When In2S2Se (R-3m, no. 166) is calculated with rMS-RPBEl, the me* is 0.23 m₀.
When SbNS2Cl6 (Immm) is calculated with rev-vdW-DF2, the me* is 0.52 m₀.
We ran MS1 on C6H2F4O2 (P21/c, no. 14) (under biaxial strain of +1% in the (010) plane) and found that its me* is 0.62 m₀.
When tantalum(V) nitride (Ta3N5) (Cmcm, no. 63) (+3% [001] uniaxial strain) is calculated with PBEsol, the me* is 0.37 m₀.
When ordered Mg0.75Zn0.25O (Cmmm, no. 65) (cell parameters taken from Mg3MnO4) is calculated with HSE06, the me* is 0.32 m₀.
When BaSF (C2/m, no. 12) is calculated with HSE06, the me* is 1.60 m₀.
When K4HgP2 (R-3m) is calculated with r2SCAN, the me* is 0.31 m₀.
We ran PBEsol on Na3Mn2BiO6 (C2, no. 5) (under biaxial strain of +1.5% in the (001) plane) and found that its me* is 1.49 m₀.
When α-Al4SiC4 is calculated with PBEsol, the me* is 0.32 m₀.
When KInP2S7 (C2, no. 5) (at 1 GPa) is calculated with LDA, the me* is 0.97 m₀.
When Rb6H4ClF (C2/m, no. 12) is calculated with r2SCAN+D3(BJ), the me* is 0.53 m₀.
We ran rev-vdW-DF2 on β-V2O5 (P21/m) (+2% biaxial strain in the (001) plane) (remark: doubtful) and found that its me* is 1.14 m₀.
When Rb2CaSe2O8 (R-3m, no. 166) is calculated with PBEsol, the me* is 0.50 m₀.
We ran HISS on C14H18Ag2Cl4N2 (C2/m, no. 12) (under biaxial strain of -3% in the (001) plane) (remark: doubtful) and found that its me* is 1.71 m₀.
We ran r2SCAN+D3(BJ)-ATM on C9H9ClN2O2 (P-1, no. 2) (remark: doubtful) and found that its me* is 2.90 m₀.
We ran PBEsol on chalcopyrite copper aluminum ditelluride (under biaxial strain of +3% in the (001) plane) and found that its me* is 0.10 m₀.